optB86b-vdW on r2SCAN geometries predicts that Cd substituting for N (Cd_N) in N5Ta4 in I4/m (lowest-energy inequivalent site) (remark: not checked against measurements) has a heat of solution of cadmium (references: bulk Cd, N2) of 5.57 eV.
r²SCAN gives Sn substituting for C (Sn_C) in tungsten carbide (WC) in P-6m2 (chemical potentials bounded by the elemental phases or spontaneous vacancy formation, competing compounds not considered) (remark: not checked against measurements) a dissolution energy of Sn from bulk Sn (W-rich) of 9.51 eV and a dissolution energy of Sn from bulk Sn (C-rich) of 9.97 eV.